Calculated properties

DFT (r2SCAN) gives a neutral Hf-on-Rh antisite in HfRh3 in Pm-3m (32-atom cell) a mean outward shift of the defect site's first shell of neighbours of 0.045 Å and a largest shift of a host atom of 0.186 Å. DFT (PBE) gives a neutral O vacancy (next to 2 Hf and 1 V) in HfVO4 in Cmmm (24-atom cell) a mean outward shift of the defect site's first shell of neighbours of 0.203 Å and a largest shift of a host atom of 0.288 Å. PBE+D3(BJ) predicts that a neutral W-on-Mo antisite in WMoS4 in P-6m2 (24-atom cell) has a mean outward shift of the defect site's first shell of neighbours of 0.002 Å and a largest shift of a host atom of 0.005 Å. DFT (PBE) predicts that a neutral V_Bi center (next to 3 Ga and 1 In) in InGa2Bi3 in P3m1, #156 (24 atoms per supercell) has a mean outward shift of the defect site's first shell of neighbours of -0.772 Å and a largest shift of a host atom of 3.228 Å.